| Formula | Symmetry | System | Method | Remark | Result |
|---|---|---|---|---|---|
| wurtzite GaN | P63mc | Ga on N's site, net spin 2 μB at charge +2 and 3 μB at charge +1 | r2SCAN + one-dimensional multiphonon theory with HSE06 coupling | the carrier changes its orbital on the way; other routes probably dominate; depends on where the coupling is taken; such values missed their lab check badly, and real capture can be far faster | electron trapping cross-section at 300 K, direct multiphonon mechanism, trap charge +2 before capture 9.8e-19 cm² |
| β-silicon nitride | P6_3/m | Cr on the Si site, total magnetization (μB): 2 for q = 0, 3 for q = -1 | HISS + one-dimensional multiphonon theory with HSE06 coupling | other routes probably dominate; depends on where the coupling is taken; such values missed their lab check badly, and real capture can be far faster | direct non-radiative multiphonon capture cross-section for holes at 300 K, defect initially in charge state -1 1.2e-21 cm² |
| m-hafnium dioxide | - | Mo on the Hf site, total magnetization (μB): 0 for q = +2, 1 for q = +1 | r2SCAN + one-dimensional multiphonon theory with HSE06 coupling | the host also self-traps holes; other routes probably dominate; depends on where the coupling is taken; such values missed their lab check badly, and real capture can be far faster | direct non-radiative multiphonon capture cross-section for holes at 300 K, defect initially in charge state +1 2.9e-21 cm² |
| monoclinic gallia | - | vacancy-H pair (V(O)–H(i)), O site, CN = 3 (Ga), d_avg = 1.91 Å, M = 0 μB (q = +3), 1 μB (q = +2), metastable at q = +3 | HISS + one-dimensional multiphonon theory with HSE06 coupling | it has rearranged away from the named sites; one charge is never the lowest (negative U); the pair isn't bound at some charges; one vibration describes it poorly; from an extrapolated curve; near or past the s-wave limit, so it only shows fast capture; such values missed their lab check badly, and real capture can be far faster | electron trapping cross-section at 300 K, direct multiphonon mechanism, trap charge +3 before capture 3.3e-12 cm² |
| CuAu-I ordered InGaAs2 | P-4m2 | Pt on Ga's site, net spin 1 μB at charge 0 and 0 μB at charge -1 | DD-r2SCAN + one-dimensional multiphonon theory with HSE06 coupling | other routes probably dominate; such values missed their lab check badly, and real capture can be far faster | electron trapping cross-section at 300 K, direct multiphonon mechanism, trap charge 0 before capture 3.5e-21 cm² |
| wurtzite zinc(II) oxide | - | vacancy on the O sublattice, total magnetization (μB): 0 for q = +2, 1 for q = +1 | HISS + one-dimensional multiphonon theory with HSE06 coupling | one charge is never the lowest (negative U); from an extrapolated curve; near or past the s-wave limit, so it only shows fast capture; such values missed their lab check badly, and real capture can be far faster | electron trapping cross-section at 300 K, direct multiphonon mechanism, trap charge +2 before capture 1.3e-11 cm² |
| 3C-silicon carbide | - | vacancy on the Si sublattice, spin-polarized, total moment 2 μB at charge state 0 and 3 μB at charge state -1, not the lowest-energy structure but a metastable one at charge state 0 | HISS + one-dimensional multiphonon theory with HSE06 coupling | may be a broken-symmetry spin state; other routes probably dominate; depends on where the coupling is taken; such values missed their lab check badly, and real capture can be far faster | electron trapping cross-section at 300 K, direct multiphonon mechanism, trap charge 0 before capture 2.1e-20 cm² |
| c-silicon | - | Tc in an interstitial position, total magnetization (μB): 1 for q = 0, 2 for q = -1 | HISS + one-dimensional multiphonon theory with HSE06 coupling | other routes probably dominate; such values missed their lab check badly, and real capture can be far faster | electron trapping cross-section at 300 K, direct multiphonon mechanism, trap charge 0 before capture 4.7e-18 cm² |
| wurtzite AlN | P63mc | B on Al's site, net spin 1 μB at charge +1 and 0 μB at charge 0 | HISS + one-dimensional multiphonon theory with HSE06 coupling | the carrier changes its orbital on the way; from an extrapolated curve; such values missed their lab check badly, and real capture can be far faster | direct non-radiative multiphonon capture cross-section for holes at 300 K, defect initially in charge state 0 7.4e-18 cm² |
| alpha-quartz silicon dioxide | P3_221 | Pd on the Si site, total magnetization (μB): 1 for q = +1, 2 for q = 0 | HSE06 + one-dimensional multiphonon theory | the spin is unsure; a lower state was found; such values missed their lab check badly, and real capture can be far faster | direct non-radiative multiphonon capture cross-section for holes at 300 K, defect initially in charge state 0 1.3e-15 cm²; direct non-radiative multiphonon capture cross-section for holes at 150 K, defect initially in charge state 0 1.9e-15 cm²; direct non-radiative multiphonon capture cross-section for holes at 450 K, defect initially in charge state 0 9.7e-16 cm²; Cp (300 K, direct multiphonon capture, defect charge q = 0 before capture) 7.3e-09 cm³/s; apparent activation energy Eσ for hole capture at charge 0, from the cross-section near 300 K -0.02 eV |
| InGaZnO4 (IGZO) | P2/m | vacancy-vacancy pair (V(O)–V(Zn)), ordered cations, at the O site with nearest neighbours 2 Ga + 2 Zn (d_avg = 1.99 Å), spin moment 1 μB in the +1 charge state and 0 μB in the 0 charge state | DD-r2SCAN + one-dimensional multiphonon theory with HSE06 coupling | one charge is never the lowest (negative U); the carrier changes its orbital on the way; from an extrapolated curve; near or past the s-wave limit, so it only shows fast capture; such values missed their lab check badly, and real capture can be far faster | direct non-radiative multiphonon capture cross-section for holes at 300 K, defect initially in charge state 0 4.5e-14 cm² |
| zinc-blende SiGe | - | F in an interstitial position, chemically ordered alloy, total spin moment of 0 μ_B in the +1 charge state and 1 μ_B in the 0 charge state | DD-r2SCAN + one-dimensional multiphonon theory with HSE06 coupling | the same atoms are lower as another defect; one charge is never the lowest (negative U); from an extrapolated curve; near or past the s-wave limit, so it only shows fast capture; such values missed their lab check badly, and real capture can be far faster | electron trapping cross-section at 300 K, direct multiphonon mechanism, trap charge +1 before capture 1.9e-13 cm² |
| bixbyite indium sesquioxide | Ia-3 | O self-interstitial, total magnetization (μB): 1 for q = +1, 0 for q = 0 | r2SCAN + one-dimensional multiphonon theory with HSE06 coupling | the host also self-traps holes; from an extrapolated curve; near or past the s-wave limit, so it only shows fast capture; such values missed their lab check badly, and real capture can be far faster | direct non-radiative multiphonon capture cross-section for holes at 300 K, defect initially in charge state 0 3.8e-16 cm² |
| HfSiO4 | I41/amd | vacancy of Si, net spin 2 μB at charge -2 and 1 μB at charge -3 | r2SCAN + one-dimensional multiphonon theory with HSE06 coupling | one charge is never the lowest (negative U); the spin is unsure; the carrier changes its orbital on the way; from an extrapolated curve; other routes probably dominate; such values missed their lab check badly, and real capture can be far faster | direct non-radiative multiphonon capture cross-section for holes at 300 K, defect initially in charge state -3 3.1e-16 cm² |
| alpha-aluminium oxide | - | O self-interstitial, total magnetization (μB): 1 for q = -1, 0 for q = -2 | HSE06 + one-dimensional multiphonon theory | one charge is never the lowest (negative U); other routes probably dominate; depends on where the coupling is taken; such values missed their lab check badly, and real capture can be far faster | electron trapping cross-section at 300 K, direct multiphonon mechanism, trap charge -1 before capture 4.6e-22 cm²; electron trapping cross-section at 150 K, direct multiphonon mechanism, trap charge -1 before capture 6e-23 cm²; electron trapping cross-section at 450 K, direct multiphonon mechanism, trap charge -1 before capture 1.7e-21 cm²; Cn (300 K, direct multiphonon capture, defect charge q = -1 before capture) 8.6e-15 cm³/s; Eσ for electron capture near 300 K, initial charge state q = -1 0.08 eV |
| HfZrO4 (HZO) | Pc | Co on the Hf site, spin-polarized, total moment 2 μB at charge state +1 and 3 μB at charge state 0, not the lowest-energy structure but a metastable one at charge state 0 | HSE06 + one-dimensional multiphonon theory | the same atoms are lower as another defect; the carrier changes its orbital on the way; a real capture probably passes through an excited state; the host also self-traps holes; from an extrapolated curve; such values missed their lab check badly, and real capture can be far faster | direct non-radiative multiphonon capture cross-section for holes at 300 K, defect initially in charge state 0 9.3e-16 cm²; direct non-radiative multiphonon capture cross-section for holes at 150 K, defect initially in charge state 0 7.8e-16 cm²; direct non-radiative multiphonon capture cross-section for holes at 450 K, defect initially in charge state 0 9.9e-16 cm²; Cp (300 K, direct multiphonon capture, defect charge q = 0 before capture) 6.8e-09 cm³/s; apparent activation energy Eσ for hole capture at charge 0, from the cross-section near 300 K 0.01 eV |
| monoclinic zirconium oxide | P2_1/c | Ge on the Zr site, total magnetization (μB): 0 for q = 0, 1 for q = -1 | r2SCAN + one-dimensional multiphonon theory with HSE06 coupling | one charge is never the lowest (negative U); the host also self-traps holes; other routes probably dominate; such values missed their lab check badly, and real capture can be far faster | direct non-radiative multiphonon capture cross-section for holes at 300 K, defect initially in charge state -1 1.7e-21 cm² |
| cubic gallium(III) arsenide | - | Si-vacancy pair (Si(Ga)–V(As)), total magnetization (μB): 1 for q = +1, 0 for q = 0 | r2SCAN + one-dimensional multiphonon theory with HSE06 coupling | one charge is never the lowest (negative U); from an extrapolated curve; other routes probably dominate; such values missed their lab check badly, and real capture can be far faster | electron trapping cross-section at 300 K, direct multiphonon mechanism, trap charge +1 before capture 1.7e-19 cm² |
| A-lanthanum(III) oxide | - | vacancy on the La sublattice, total magnetization (μB): 1 for q = -2, 0 for q = -3 | HISS + one-dimensional multiphonon theory with HSE06 coupling | one charge is never the lowest (negative U); the host also self-traps holes; from an extrapolated curve; near or past the s-wave limit, so it only shows fast capture; such values missed their lab check badly, and real capture can be far faster | direct non-radiative multiphonon capture cross-section for holes at 300 K, defect initially in charge state -3 1.4e-13 cm² |